crystal, case, method, remark, "vertical ionization energy from occupied level 26 (counted from the HOMO, degenerate levels as one) [eV]"
gaseous InEt2(hmds), name: (bis(trimethylsilyl)amido)diethylindium (INCA-1), G0W0@ωB97X-D3(BJ)//ωB97X-D3(BJ), not checked against measurements, 24.6